formula; symmetry; system; expt.; functional; remark; result
BiNaPI; R3m, rhombohedral; -; -; DFT (LDA); -; hole effective mass (harmonic mean over directions) 0.424 m_0
δ-TiH2; Fm-3m; -; -; DFT-PBE; doubtful: the cell is unstable against strain in DFT; "elastic modulus C11 130.7 GPa; elastic modulus C12 146.0 GPa; elastic modulus C44 -1.93 GPa"
Fe2Sc2N3Cl3; P-6m2, hexagonal; -; -; HSEsol; not the ground state; calculated band gap Eg 0.00 eV
LiInO2; I41/amd; +2.4% biaxial strain in the (001) plane; -; PET-OMat-S (machine-learned potential); -; V/N 11.5 Å3/atom
Sc3In2Al3N8; Cm; -; -; WC; doubtful: it includes the strain energy of another functional's geometry; formation enthalpy -1.13 eV atom⁻¹
boron nitride; Fmm2, orthorhombic; -; BN (phase not stated): formation enthalpy = -252 kJ/mol (298 K); rev-vdW-DF2; -; formation enthalpy -1.37 eV atom⁻¹
PtSSe; C2/m, monoclinic; +4.5% isotropic strain within the (010) plane; -; PBE+D3(BJ); -; "lattice constant a 12.05 Å; cell length b 3.593 Å; lattice constant c 6.630 Å; calculated density 8.421 g/cm^3; mean NN distance 2.450 Å; shortest S–X distance (X in the first shell) 2.410 Å"
Ni2CoCu; P-6m2, hexagonal; -; -; DFT (LDA); -; "DOS near EF (about ±0.2 eV) 1.153 states/eV per atom; average Fermi velocity 2.865 10⁵ m/s; degree of spin polarisation around EF -69.83 %; highest spin moment of any atom 1.723 μB"
ordered Hf0.8Zr0.2Se2; -; freestanding sheet, strained +2.4% along both in-plane axes; -; PET-OMAD-S (machine-learned potential); -; "strain energy per atom 9.683 meV per atom; average in-plane stress σ2D (+ tensile, − compressive) 1.566 N/m"
Sn4Se5S3; Cm; -0.5% uniaxial strain along [100]; -; HSE06@PBE; -; calculated direct band gap 1.059 eV
ZrPb4O6; R-3c, rhombohedral; -; -; DFT-r2SCAN; -; hole effective mass (harmonic mean over directions) 0.850 m_0
InCu2ScO4; C2/m, monoclinic; -; -; SevenNet-0+D3(BJ) (machine-learned potential); -; "G_VRH 29.91 GPa; polycrystalline Young's modulus (Hill) 83.41 GPa; Hill-averaged Poisson ratio 0.394; polycrystalline longitudinal elastic wave velocity vl 5.606 km s⁻¹; polycrystalline shear wave velocity 2.342 km s⁻¹; elastic Debye temperature θD 332.4 K"
D022 Pt3V; I4/mmm, tetragonal; uniaxial strain ε = -1% along [110]; unstrained Pt3V (phase not stated): ordered moment = 1 μB (for V, 1.7 K, atomically ordered); optB88-vdW; -; "DOS near EF (about ±0.2 eV) 0.874 states/eV per atom; average Fermi velocity 3.284 10⁵ m/s; degree of spin polarisation around EF 30.19 %; highest spin moment of any atom 0.630 μB"
2H-silicon carbide; P6_3mc, hexagonal; -; SiC (3C, F-43m): smallest direct gap = 5.8 eV (X5v-X1c critical point transition, assigned with band calculation, reflectivity); PBE0@PBE; -; calculated direct band gap 5.731 eV
cubic strontium stannate; -; -; -; DFT-PBEsol; -; CBM effective mass 0.20 m_0
Zr3Ge3N8; R-3m, rhombohedral; -; -; DFT-r2SCAN; doubtful; lattice constant c 15.00 Å
Cd2PtLu; P4/mmm, tetragonal; -; -; DFT-PBEsol; -; "calculated density 12.56 g/cm^3; mean NN distance 2.869 Å; lattice constant a 4.058 Å; lattice constant c 4.777 Å; Cd-site bond length averaged over the 12 nearest neighbours 3.046 Å"
β-tungsten monoboride; -; uniaxial strain ε = +0.75% along [001]; -; DFT-PBE; -; "DOS near EF (about ±0.2 eV) 0.405 states/eV per atom; average Fermi velocity 6.572 10⁵ m/s; strain energy per atom 0.655 meV per atom; uniaxial tensile stress (negative in compression) 2.934 GPa"
W3O5Se4; Amm2, orthorhombic; -; -; DFT (LDA); -; V/N 21.0 Å3/atom
PbTiO3; P4mm; +3.6% biaxial strain in the (001) plane; "unstrained PbTiO3 (P4mm): density = 7.9 g/cm³ (single crystal); unstrained PbTiO3 (tetragonal perovskite, P4mm): a = 3.902, c = 4.156 Å (single crystal, 298 K, neutron diffraction)"; DFT (LDA); -; "lattice constant a 4.004 Å; lattice constant c 3.868 Å; calculated density 8.115 g/cm^3; mean NN distance 2.032 Å; shortest O–X distance (X in the first shell) 1.799 Å; maximum first-shell O–neighbour separation r_max 2.011 Å"
ordered InCl0.5I0.5; Amm2, orthorhombic; uniaxial strain ε = -1.5% along [010]; -; DFT (LDA); -; "hole effective mass (harmonic mean over directions) 0.216 m_0; strain energy per atom 0.339 meV per atom; uniaxial tensile stress (negative in compression) -0.236 GPa"
Ge7SSe3Te3; Cm, monoclinic; -; -; DFT-PBEsol; -; formation enthalpy -0.16 eV atom⁻¹
TiVO4; I41md; -; -; revPBE; -; net spin moment 0.17 μB per atom
WTaS3Se; -; freestanding sheet, uniaxial ΔL/L0 = +2% along the in-plane direction orthogonal to a shortest lattice vector; -; r2SCAN+rVV10; doubtful; workfunction 5.80 eV